DFT results

Formula; Symmetry; Case; Theory; Valence band maximum below the vacuum level [eV]
Li2CaBr4; C2/m; (110) surface, 16.2 Å film; TASK; 7.49
PS3Zn; P-1, #2; two-dimensional crystal, 1-layer; HSE06+D3; 7.12